DFT results

We ran LAK on r²SCAN geometries on W-doped In$_{2}$O$_{3}$ (Ia-3, 9.5×10²⁰ cm⁻³, 3.12% of In sites substituted) (periodic array of neutral dopants, site beside 6 O, at the undoped r2SCAN lattice, site symmetry 2, no spin-orbit coupling) (remark: not checked against measurements; another form is close in energy, and other methods may prefer it) and found that its mean energy of the minority-spin W d level in the conduction band (above the valence band edge) is 5.24 eV, its bottom of the minority-spin W d level in the conduction band (above the valence band edge) is 4.85 eV, its top of the minority-spin W d level in the conduction band (above the valence band edge) is 5.71 eV, its occupancy f of the W-d level in the CB (minority spin) is 0.0 % and its share on W of the minority-spin W d level in the conduction band is 46 %.